α-cristobalite SiO2(101) with 4.9 single silanols per nm², band of the Si-O stretch of O bonded to Si and Zn (one mode per cell) at the reacting site after the step O-SiMe3* + ZnEt2 → O-ZnEt* + SiMe3Et (earlier: SiMe3(NMe2) binds at O-H and loses NMe2 as HNMe2), 1.6 nm² cell by DFT (PBEsol) (remark: the product may have lower forms) => average bond length for the stretching mode 1.592 Å